According to r²SCAN+U with independent particles and HSE06's gap, triclinic Ti2NaO4 (P1, triclinic) (gap: HSE06, wavelength: 589, thickness: 500) has an absorption coefficient at 589 nm of 13.70 per μm, a theoretical maximum solar cell efficiency for a film 500 nm thick of 27.5 % and an ion-clamped dielectric constant within the independent-particle approximation (IPA) of 4.75. According to r²SCAN+U with independent particles and r²SCAN+U's gap, cubic FeNaO2 (Fd-3m, cubic) (gap: own, wavelength: 589, thickness: 500) has an absorption coefficient at 589 nm of 0.02 per μm, a theoretical maximum solar cell efficiency for a film 500 nm thick of 16.0 % and an ion-clamped dielectric constant within the independent-particle approximation (IPA) of 4.63.